Computed values

When the band of the rock of CH3 bonded to C (mixed with the C-C stretch of CH3 bonded to C; the higher in wavenumber of 2 such; 2 modes per cell) at the reacting site after the step O-H* + O-Hf(NEtMe)3* → (O)2Hf(NEtMe)2* + HNEtMe (earlier: Hf(NEtMe)4 binds at O-H and loses NEtMe as HNEtMe) on amorphous SiO2 with 4.1 OH per nm² (1.5 nm² cell) is calculated with PBEsol (remark: such values missed their lab check in r2SCAN+rVV10; one small patch, and a learned potential made the glass; the product may have lower forms), the intensity-weighted ⟨ν̃_harm⟩ is 1048 cm^-1. We ran HSE06 at r2SCAN's lattice on In on Hf's site next to Si on Hf's site in monoclinic HfO2 in P21/c (charge -1, C1 symmetry, local vibrational mode: the 2nd highest of 2, mainly a stretch of O-Si) (remark: its lab check passed, but had no case like this; may lie within the host's longitudinal optical band) and found that its harmonic frequency ω is 868 cm^-1. We ran HSE06 at r2SCAN's lattice on C_{i} in β-Ga2O3 (charge 0, at a 3-fold site of O, C1 symmetry, local vibrational mode: the 2nd highest of 2, an asymmetric Ga-C-Ga stretch) (remark: its lab check passed, but had no case like this) and found that its harmonic frequency ω is 880 cm^-1. When the band of the antisymmetric Si-H stretch of SiH2 bonded to Si (one mode per cell) at the reacting site after the step Si2H6(g) → Si2H5* + H* (at the two atoms of one dimer (bare Si and bare Si)) on clean Si0.75Ge0.25(001)-2×1 (2.4 nm² cell) is calculated with rev-vdW-DF2 (remark: the product may have lower forms), the harmonic frequency ω is 2143 cm^-1. We ran PBEsol on the band of the wag of NH2 bonded to Hf and Si (mixed with the twist of NH2 bonded to Hf and Si; the higher in wavenumber of 2 such; one mode per cell) at the reacting site after the step N-HfCl3* + NH3 → N-HfCl2(NH2)* + HCl (earlier: HfCl4 binds at N-H and loses Cl as HCl) on β-Si3N4(0001) with 6.0 NH2 and 6.0 NH per nm² (1.5 nm² cell) (remark: such values missed their lab check in r2SCAN+rVV10; the product may have lower forms) and found that its harmonic frequency ω is 979 cm^-1. When the Sc_{Ga}-H_{i} associate in GaN (charge +1, Cs symmetry, local vibrational mode: the highest of 5, mainly a stretch of N-H) is calculated with PBEsol at r2SCAN's lattice, the harmonic frequency ω is 3167 cm^-1. We ran r2SCAN+rVV10 on the band of the antisymmetric C-H stretch of CH3 bonded to C (2 modes per cell) at the reacting site after the step Si-H* + Hf(NEtMe)4 → Si-NEtMe* + HfH(NEtMe)3 on Si(100)-(2×1):H with one H bonded to each Si of every dimer (1.2 nm² cell) (remark: the product may have lower forms) and found that its intensity-weighted ⟨ν̃_harm⟩ is 3098 cm^-1, its 0→1 transition wavenumber (Morse oscillator estimate) is 2969 cm^-1 and its ω_harm (D in place of H) is 2295 cm^-1. We ran PBEsol at r2SCAN's lattice on the Ti_{Al}-H_{i} associate in AlN (charge 0, Cs symmetry, local vibrational mode: the highest of 3, mainly a stretch of Ti-H) and found that its harmonic frequency ω is 1764 cm^-1. When interstitial H in Si2N2O in Cmc21 (charge -1, C1 symmetry, local vibrational mode: the 2nd highest of 2, a bend or wag of H across its bond to Si) is calculated with PBEsol at r2SCAN's lattice (remark: may lie within the host's longitudinal optical band), the harmonic frequency ω is 1206 cm^-1. We ran PBEsol on the band of the rock of CH3 bonded to C (the highest in wavenumber of 3 such; one mode per cell) at the reacting site after the step AsH2C(CH3)3(g) → AsHC(CH3)3* + H* (at two bonded surface atoms (bare Al and bare As)) on clean AlAs(110) (1.4 nm² cell) (remark: the product may have lower forms) and found that its harmonic frequency ω is 1127 cm^-1. We ran RPBE at r2SCAN's lattice on N on C's site next to N on C's site in 4H-SiC in P63mc (4H polytype, charge 0, Cs symmetry, local vibrational mode: the highest of 2, in a phonon gap) (remark: its lab check passed, but had no case like this) and found that its harmonic frequency ω is 692 cm^-1. When the band of the skeletal bend at Mo bonded to Cl and four O (mixed with the Zn-O stretch of O bonded to Mo and Zn; the higher in wavenumber of 2 such; one mode per cell) at the reacting site after the step O-H* + MoO2Cl2 → O-MoO2Cl* + HCl on hydroxylated w-ZnO(0001) with a bridging OH density of 5.6 nm⁻² (1.1 nm² cell) is calculated with r2SCAN+rVV10 (remark: such values missed their lab check in r2SCAN+rVV10; the slab has an unscreened polarization field; the product may have lower forms), the harmonic frequency ω is 419 cm^-1 and the ω_harm (D in place of H) is 418 cm^-1.